DFT results

bare a-InGaZnO4, surface Zn atom (bonded to 4 O; 1.7 Å below the adsorbate-free surface's top heavy atom) beside reacted ZnMe2 (split into CH3Zn (on O) and CH3 (on In)), θ = 0.86 nm⁻² / HSE06 ΔSCF on r2SCAN+rVV10 geometries (remark: its lab check passed, but had no case like this; one small patch, and a learned potential made the glass; its calibration, in a metal, may not carry over; other products may be lower) / core-level Zn 2p3/2 binding energy (from the vacuum level of the adsorbate-free surface, calibrated to one measured line) 1027.65 eV